Computed values

compound, space group, theory, DOS within ~0.4 eV of EF [states/eV per atom]
ordered PtS0.75Te1.25, P3m1, r2SCAN+rVV10, 0.333